Simulation summary

| formula | space group | system | method | remark | result | measured |
|---|---|---|---|---|---|---|
| Ru3PtAl4 (11-20) | R-3m, rhombohedral | slab thickness = 4.2 Å | PET-MAD-S 1.6 (machine-learned potential) | - | surface energy 2.42 J/m2 | - |
| Ba4PdSeI2 | P2/m, monoclinic | neutral Se_Pd defect, 32 atoms per supercell, pure elements as reference | r²SCAN+SOC | doubtful: it includes the strain energy of another functional's geometry | formation energy -3.47 eV | - |
| chalcopyrite CuAlS2 | I-42d | Ge substituting for S, 1 in 16 | mBEEF | - | theoretical widest gap near the Fermi level 1.419 eV; theoretical gap between filled and empty levels 0.000 eV | undoped CuAlS2 (I-42d): band gap 3.45 eV |
| ordered Mo0.375W0.625N | C2/m, monoclinic | - | DFT (PBEsol) | - | volume 9.9 Å³/atom | - |
| LuNiAl2 (001) | Cmcm, orthorhombic | slab thickness = 6.8 Å | DFT (r2SCAN) | - | surface energy 1.95 J/m2 | - |
| Mg2Y3Au3Zn | Cm, monoclinic | neutral Au_Mg defect, 27-atom host supercell | DFT (r2SCAN) | - | density of states within about 0.4 eV of the Fermi level 0.678 states/eV per atom | - |
| Co3PtNi2 | - | (001) film, about 10 Å thick, with Ru for the outermost Co | DFT (r2SCAN) | doubtful | density of states within about 0.2 eV of the Fermi level 0.820 states/eV per atom | - |
| CeRuSn (001) | C2/m, monoclinic | slab thickness = 4.8 Å | DFT (r2SCAN) | doubtful: the average over energy may be far from the value at the Fermi level itself, and can even change the other way | density of states within about 0.2 eV of the Fermi level 0.903 states/eV per atom | - |
| YPdGa2Al4 | P4/mmm, tetragonal | neutral Ga_i defect, 32 atoms per supercell, pure elements as reference | optB88-vdW | doubtful: it includes the strain energy of another functional's geometry | formation energy 2.39 eV | - |
| Sr2Au5Al5 | Pmmm, orthorhombic | Cu_Au defect (next to 6 Al), 1/10 substitution | hybrid DFT (HSE06) | - | density of states within about 0.4 eV of the Fermi level 0.309 states/eV per atom | - |
| PtGaSi | P4/nmm, tetragonal | neutral Pt_Si defect, 24-atom host supercell | hybrid DFT (HSE06) | - | density of states within about 0.4 eV of the Fermi level 0.303 states/eV per atom | - |
| SrAu2ZnSn (100) | I-4m2, tetragonal | slab thickness = 4.4 Å | DFT (PBEsol) | - | theoretical band gap 0.00 eV | - |